{"formula": "TiW2Nb3C3", "sg": "#146", "xc": "HSE06", "energy of formation [eV per atom]": -0.53}
{"formula": "PF5", "sg": "#194", "xc": "vdW-DF2", "remark": "without LO-TO splitting", "top optical phonon [cm⁻¹]": 892}
{"formula": "ordered Sr0.5Ca0.5ZnTeO5", "sg": "#5", "xc": "PBEsol", "energy of formation [eV per atom]": -1.78}
{"formula": "CaMg5P4", "sg": "#164", "case": "(0001)-plane biaxial strain: +2.4%, cell clamped out of plane", "xc": "HSE06", "theoretical band gap [eV]": 1.81}
{"formula": "Rh5Cd", "sg": "#123", "case": "under uniaxial strain of +2.4% in the [110] direction, other dimensions fixed", "xc": "WC", "theoretical band gap [eV]": 0.00}
{"formula": "BaPO3", "sg": "C2/m", "xc": "r2SCAN", "mean distance from the P site to its 6 nearest neighbours [Å]": 2.046}
{"formula": "Rb2Zn2OSe2", "sg": "#12", "case": "uniaxial [100] strain of +1%", "xc": "r2SCAN", "energy relative to the unstrained cell [meV/atom]": 0.658, "uniaxial stress, positive in tension [GPa]": 0.872}
{"formula": "FeNiCu2", "sg": "#99", "xc": "r2SCAN", "density of states within about 0.2 eV of the Fermi level [states/eV per atom]": 0.526, "mean Fermi velocity [10⁵ m/s]": 5.048, "spin polarisation near the Fermi level [%]": -48.65, "largest spin moment on one atom [μB]": 2.977}
{"formula": "rock-salt LuSe", "xc": "PET-OMat-S (machine-learned potential)", "highest zone-centre vibration of the computed cell [cm⁻¹]": 182.1}
{"formula": "K2CaHfS4", "sg": "#10", "xc": "optB86b-vdW", "lowest optical phonon at the zone centre (negative if imaginary) [cm⁻¹]": 66.08}
{"formula": "Rb4SiCN4", "sg": "#12", "xc": "PBEsol", "energy of formation [eV per atom]": -0.28}
{"formula": "ordered SrAg4Zn0.5Hg0.5", "sg": "#187", "xc": "mBEEF", "density of states within about 0.4 eV of the Fermi level [states/eV per atom]": 0.351}